Computed values

compound  system  theory  remark  result
bare Cu(111)  reaction [C6H6N]* + Ru(acac)2(CO)2 → acac* + [C6H6N]Ru(acac)(CO)2 (Ru(acac)2(CO)2 = bis(acetylacetonato)dicarbonylruthenium) at a full inhibitor layer of aniline (bound by aniline → C6H6N* + ½ H2; 5.4 per nm²), less one molecule per cell,, 1.48 nm² cell, gas at 10 Pa  transition-state theory on r2SCAN+rVV10  not checked against measurements; a surface atom is drawn up, over an unknown barrier; an inhibitor lifts off the surface, over an unknown barrier; from a constrained structure, not a true saddle; with estimated vibrations  Arrhenius activation energy at 250 °C, relative to the adsorbed state 3.11 eV; log10 of the attempt frequency for reaction from the adsorbed state in s⁻¹ at 250 °C 12.8; log10 of the rate constant from the adsorbed state in s⁻¹ at 250 °C -17.2; decadic logarithm of the reaction probability per incident molecule at 250 °C -31.6
bare Ru(0001)  reaction HfCp2Me2 → Hf(C5H5)Me2* + C5H5* (HfCp2Me2 = bis(cyclopentadienyl)dimethylhafnium) at a full inhibitor layer of bis(dimethylamino)dimethylsilane (bound by SiMe2(NMe2)2 → SiC6H17N2* + ½ H2; 1.9 per nm²), less one molecule per cell,, 1.57 nm² cell, gas at 10 Pa  transition-state theory on rev-vdW-DF2//r2SCAN+rVV10  not checked against measurements; an unconfirmed saddle; with estimated vibrations  log10 of the rate constant from the adsorbed state in s⁻¹ at 250 °C 2.7
clean W(110) surface  reaction CH3S* + H2O → MeSH + OH* at a full inhibitor layer of methanethiol (bound by MeSH → CH3S* + ½ H2; 8.1 per nm²), A = 1.48 nm², P = 10 Pa  transition-state theory on r2SCAN+rVV10  this method missed its lab check on layers' densities and losses; a higher saddle may lie on the way; other bonds change too  Arrhenius activation energy at 250 °C, relative to the adsorbed state 1.37 eV; log10 of the attempt frequency for reaction from the adsorbed state in s⁻¹ at 250 °C 11.1; log10 of the rate constant from the adsorbed state in s⁻¹ at 250 °C -2.2; log10(k_−1/s⁻¹) for the reverse step at 250 °C 12.6; decadic logarithm of the reaction probability per incident molecule at 250 °C -15.1
amorphous SiO2 with 4.1×10¹⁴ OH/cm²  reaction [C7H5O2]* + Ru(tmm)(CO)3 → [C7H5O2]Ru(tmm)(CO)2* + CO (Ru(tmm)(CO)3 = tricarbonyl(trimethylenemethane)ruthenium) at a full inhibitor layer of benzoic acid (bound by PhCOOH + OH* → C7H5O2* + H2O; 3.4 per nm²), cell footprint 1.45 nm²  HSE06-D3(BJ)//r2SCAN+rVV10  not checked against measurements; one patch of a glass that a learned potential made; the slab has a lower form  energy of the transition state with respect to the separated reactants 1.41 eV; transition-state energy relative to the adsorbed state 1.98 eV; energy change of reaction from isolated reactants to adsorbed products 0.94 eV; energy of the separated products relative to the separated reactants 1.09 eV
H-terminated Si0.5Ge0.5(100)-(2×1) (one H per dimer atom)  reaction Ge-H* + MoOCl4 → Ge-MoOCl3* + HCl, cell footprint 1.22 nm²  r2SCAN+rVV10  this method missed its lab check on barriers; an electron probably moves on adsorption; one random arrangement of the alloy  transition-state energy relative to the adsorbed state 0.95 eV
amorphous Al2O3 with 7.2 OH per nm²  reaction O-[C4H11Si]* + MoO2Cl2 → O-MoOCl2(O[C4H11Si])* at a full inhibitor layer of butylsilane (bound by SiH3(nBu) + H* → SiC4H11* + H2; 2.7 per nm²), less one molecule per cell,, 1.11 nm² cell  optB88-vdW//r2SCAN+rVV10  not checked against measurements; one patch of a glass that a learned potential made; the slab has a lower form  energy change of reaction from isolated reactants to adsorbed products -1.12 eV
bare Mo(110)  reaction MoF6 → MoF4* + F* + F* at a full inhibitor layer of bis(dimethylamino)dimethylsilane (bound by SiMe2(NMe2)2 → SiC6H17N2* + ½ H2; 2.0 per nm²), less one molecule per cell,, 1.54 nm² cell  r2SCAN+rVV10  not checked against measurements  energy change of reaction from isolated reactants to adsorbed products -6.19 eV
TiN (100), bare  reaction [CH3O]* + Ru(chd)(CO)3 → [CH3O]Ru(chd)(CO)2* + CO (Ru(chd)(CO)3 = tricarbonyl(1,3-cyclohexadiene)ruthenium) at a full inhibitor layer of trimethoxy(propyl)silane (bound by Si(nPr)(OMe)3 → SiC5H13O2* + CH3O*; 1.7 per nm²), less one molecule per cell,, A = 1.78 nm², P = 10 Pa  transition-state theory on optB88-vdW//r2SCAN+rVV10  not checked against measurements; a spectator ligand has slipped on or left its metal; with estimated vibrations  log10 of the rate constant from the adsorbed state in s⁻¹ at 250 °C -13.7
hydroxylated wz-ZnO(0001) slab with a bridging OH surface density of 5.6 nm⁻²  reaction [C6H6N]* + MoCl5 → Cl* + [C6H6N]MoCl4 at a full inhibitor layer of aniline (bound by aniline + OH* → C6H6N* + H2O; 4.9 per nm²), less one molecule per cell,, cell footprint 1.44 nm²  rev-vdW-DF2//r2SCAN+rVV10  not checked against measurements; other bonds change too; the polar slab has an unscreened field; the reference layer relaxed to a lower form  energy of the separated products relative to the separated reactants -0.37 eV
disordered RuO2 adlayer on Ru(0001) with surface OH coverage of 3.8 per nm² (model of native RuOx on Ru)  reaction [C4H9S]* + Ru(EtCp)2 → EtCp* + [C4H9S]Ru(EtCp) (Ru(EtCp)2 = bis(ethylcyclopentadienyl)ruthenium) at a full inhibitor layer of butanethiol (bound by BuSH + OH* → C4H9S* + H2O; 3.8 per nm²), A = 1.57 nm², P = 10 Pa  transition-state theory on r2SCAN+rVV10  not checked against measurements; no saddle was found; one patch of a glass that a learned potential made; the products lie above the transition state; with estimated vibrations  base-10 logarithm of the per-site net rate in s⁻¹ at 150 °C, assuming no competing reactions -35.8; base-10 logarithm of the per-site net rate in s⁻¹ at 250 °C, assuming no competing reactions -28.1; base-10 logarithm of the per-site net rate in s⁻¹ at 350 °C, assuming no competing reactions -22.9
amorphous HfO2 with 6.7×10¹⁴ OH/cm²  reaction O-H* + LaCp3 → O-La(C5H5)2* + CpH (LaCp3 = tris(cyclopentadienyl)lanthanum), A = 1.19 nm², P = 10 Pa  transition-state theory on optB88-vdW//r2SCAN+rVV10  r2SCAN+rVV10 missed its lab check on sticking probabilities; one patch of a glass that a learned potential made  base-10 logarithm of the per-site net rate in s⁻¹ at 150 °C, assuming no competing reactions 4.1; base-10 logarithm of the per-site net rate in s⁻¹ at 250 °C, assuming no competing reactions 4.1; base-10 logarithm of the per-site net rate in s⁻¹ at 350 °C, assuming no competing reactions 4.1; base-10 logarithm of the per-site net rate in s⁻¹ at 450 °C, assuming no competing reactions 4.0
clean Rh(111) surface  inhibitor layer of aniline (bound by aniline → C6H6N* + ½ H2), A = 0.99 nm², θ = 1.0 molecules nm⁻²  r2SCAN+rVV10  -  fractional coverage based on van der Waals radii 0.39; maximum pinhole diameter 4.9 angstrom; mean molecular height above the surface, measured to the topmost atom 2.7 angstrom
clean Pt(111) surface  reaction C4H7O* + H2 → butanal + H* at a full inhibitor layer of butanal (bound by butanal → C4H7O* + ½ H2; 5.4 per nm²), A = 1.67 nm², P = 10 Pa  transition-state theory on rev-vdW-DF2//r2SCAN+rVV10  r2SCAN+rVV10 missed its lab check on layers' densities and losses; a barrierless path may exist; a higher saddle may lie on the way; an unconfirmed saddle; the loss may only thin the layer  base-10 logarithm of the per-site net rate in s⁻¹ at 150 °C, assuming no competing reactions -4.9; base-10 logarithm of the per-site net rate in s⁻¹ at 250 °C, assuming no competing reactions -3.5; base-10 logarithm of the per-site net rate in s⁻¹ at 350 °C, assuming no competing reactions -2.5; base-10 logarithm of the per-site net rate in s⁻¹ at 450 °C, assuming no competing reactions -1.8
Cu2O(100) with 5.6 bridging OH per nm² (a model of copper's native oxide), carrying the product of O-H* + Mo(NMe2)4 → O-Mo(NMe2)3* + HNMe2  reaction Mo(NMe2)3* + H2 → MoH(NMe2)2* + HNMe2, cell footprint 1.43 nm²  rev-vdW-DF2//r2SCAN+rVV10  not checked against measurements; its electronic state is in doubt  transition-state energy relative to the adsorbed state 1.06 eV; energy of the transition state with respect to the separated reactants 1.03 eV
hydroxylated hexagonal La2O3(0001), with 10.0 OH per nm²  reaction MoCl5 → MoCl4* + Cl*, 1.20 nm² cell, gas at 10 Pa  transition-state theory on r2SCAN+rVV10  this method missed its lab check on sticking probabilities; a higher saddle may lie on the way; a lower path may exist; other bonds change too; the slab has a lower form; the surface has many forms, and lower ones may exist  log10(k_−1/s⁻¹) for the reverse step at 250 °C 9.8
amorphous MoO3 with 4.1 OH per nm² (a model of molybdenum's native oxide), carrying the product of O-H* + Ru(EtCp)(dmpd) → O-Ru(EtCp)* + Hdmpd  reaction Ru(EtCp)* + H2 → RuH* + EtCpH, cell footprint 1.46 nm²  rev-vdW-DF2//r2SCAN+rVV10  not checked against measurements; one patch of a glass that a learned potential made; the precursor's own reaction is doubtful  energy of the separated products relative to the separated reactants 2.24 eV
NiAl (110), bare  reaction Ru(dmbd)(CO)3 → C9H9O3Ru* + H* (by C-H scission; Ru(dmbd)(CO)3 = tricarbonyl(2,3-dimethylbutadiene)ruthenium), cell footprint 0.92 nm²  rev-vdW-DF2//r2SCAN+rVV10  r2SCAN+rVV10 missed its lab check on barriers; other bonds change too; the adsorbed molecule has a nearly broken bond  transition-state energy relative to the adsorbed state 1.04 eV
bare cubic-phase TaN(100) with a distortion  reaction [C5H14NSi]* + Hf(NMe2)4 → NMe2* + [C5H14NSi]Hf(NMe2)3* (Hf(NMe2)4 = tetrakis(dimethylamido)hafnium) at a full inhibitor layer of (dimethylamino)trimethylsilane (bound by SiMe3(NMe2) → SiC5H14N* + ½ H2; 1.9 per nm²), cell footprint 1.54 nm²  rev-vdW-DF2//r2SCAN+rVV10  not checked against measurements; from a constrained structure, not a true saddle; its electronic state is in doubt; the ideal slab's distortion is peculiar to this cell; the true top may be higher  energy of the transition state with respect to the separated reactants 1.95 eV; transition-state energy relative to the adsorbed state 2.80 eV
amorphous WO3 with 4.1 OH per nm² (a model of tungsten's native oxide)  reaction O-H* + HfCl4 → O-HfCl3* + HCl at a full inhibitor layer of trimethoxy(propyl)silane (bound by Si(nPr)(OMe)3 + H* → SiC5H13O2* + CH4O; 2.0 per nm²), less one molecule per cell,, 1.46 nm² cell, gas at 10 Pa  transition-state theory on optB88-vdW//r2SCAN+rVV10  not checked against measurements; one patch of a glass that a learned potential made; other bonds change too; with estimated vibrations  E_a,des of the gaseous product at 250 °C (Arrhenius) 0.37 eV; base-10 logarithm of the product desorption rate constant in s⁻¹ at 250 °C 12.4
a-TiO2 (4.1 OH/nm²) after the reaction O-H* + Mo(NMe2)4 → O-Mo(NMe2)3* + HNMe2  H2 adsorbed, cell footprint 1.46 nm²  transition-state theory on r2SCAN+rVV10  not checked against measurements; one patch of a glass that a learned potential made; the precursor's own reaction is doubtful  lg(A/s⁻¹) for desorption of the undissociated molecule, T = 250 °C 12.4; log10 of the molecular desorption rate constant in s⁻¹ at 150 °C 12.8; log10 of the molecular desorption rate constant in s⁻¹ at 250 °C 12.8; log10 of the molecular desorption rate constant in s⁻¹ at 350 °C 12.7; log10 of the molecular desorption rate constant in s⁻¹ at 450 °C 12.6